Computed values

Task: estimate the Meep, on r2SCAN+rVV10 with the gap of G0W0@r2SCAN result for Bi$_{6}$PtIr$_{7}$Sb$_{3}$S$_{7}$ in No. 146 (gap: G0W0, wavelength: 248, period: 100, width: 30, height: 150).
Answer: 248 nm extinction ratio as a wire-grid polarizer 36.5 dB and WGP transmittance at 248 nm 45 %

Q: What does Meep, on r2SCAN with the gap of HSE06 give for Al3Te5 in Pnnm?
A: The 248 nm extinction ratio as a wire-grid polarizer is 42.3 dB and the WGP transmittance at 248 nm is 39 %.

Q: What does Meep, on r2SCAN give for cubic strontium molybdenum trioxide in No. 221?
A: The 248 nm extinction ratio as a wire-grid polarizer is 13.0 dB and the WGP transmittance at 248 nm is 64 %.

Task: estimate the Meep, on r2SCAN result for RhCa$_{2}$O$_{4}$ in No. 64.
Answer: 248 nm extinction ratio as a wire-grid polarizer 11.8 dB and WGP transmittance at 248 nm 62 %

Q: What does Meep, on r2SCAN with the gap of HSE06 give for Sr2FeCrAsO3 in P4/nmm?
A: The 248 nm extinction ratio as a wire-grid polarizer is 18.9 dB and the WGP transmittance at 248 nm is 52 %.

Task: estimate the Meep, on r2SCAN with the gap of HSE06 result for NbIrTi$_{6}$O$_{16}$ in No. 12 (gap: HSE06, wavelength: 248, period: 100, width: 30, height: 150).
Answer: 248 nm extinction ratio as a wire-grid polarizer 38.8 dB and WGP transmittance at 248 nm 40 %

Task: estimate the Meep, on r2SCAN result for Os$_{2}$RuB$_{6}$ in No. 59.
Answer: 248 nm extinction ratio as a wire-grid polarizer 40.0 dB and WGP transmittance at 248 nm 41 %

Q: What does Meep, on r2SCAN with the gap of HSE06 give for Ag$_{2}$SrSiSe$_{4}$ in No. 23?
A: The 248 nm extinction ratio as a wire-grid polarizer is 52.3 dB and the WGP transmittance at 248 nm is 42 %.